Calculated properties

crystal; system; theory; remark; E_seg vs. slab center (negative favors segregation) [eV per La]
free-standing (001) slab of polar orthorhombic (Pca21) HfO₂ with 6 cation layers; polar axis c, 1×2 cell, with 2 × (OH⁻ added on the positive face and H⁺ added on the negative face), doped with 1 La for Hf and 1 interstitial H per 52 Å² cell, dopants in the outermost cation layer at the polarization's negative face; r2SCAN on r2SCAN+rVV10 geometries; the same calculation in r2SCAN+rVV10 missed its lab check; -2.296